First-principles data

Compound & Symmetry & Case & Method & Remark & Electron work function [eV] \\
\hline
Ca4Mg3 (10-10) surface & R-3, No. 148 & 8.6 Å film & HSE06 hybrid DFT & - & 3.03 \\
Pd3S (100) surface & Cmcm, No. 63 & 7.3 Å film & r²SCAN+SOC & - & 4.14 \\
Ti4CP2N (11-20) surface & P-3m1, No. 164 & 7.8 Å film & HSE06 hybrid DFT & - & 4.06 \\
Pt2Au (100) surface & I4/mmm, No. 139 & 7.0 Å film & DFT (PBEsol) & - & 5.10 \\
CrTaC2 (110) surface & P4/mmm, No. 123 & 10.8 Å film & r2SCAN meta-GGA & doubtful & 4.05 \\
La6PAs5 (010) surface & C2/m, No. 12 & 19.4 Å film & GAM & - & 3.36 \\
La2NiAu2 (001) surface & C2/m, No. 12 & 10.5 Å film & r²SCAN+rVV10 & - & 3.00 \\
Ti2V2C3 (001) surface & C2/m, No. 12 & 4.9 Å film & DFT (PBEsol) & - & 3.77 \\